{"formula": "C10H10BiN11", "sg": "Cmc21", "xc": "r2SCAN+rVV10", "calculated lowest direct bandgap including spin-orbit interaction [eV]": 2.89}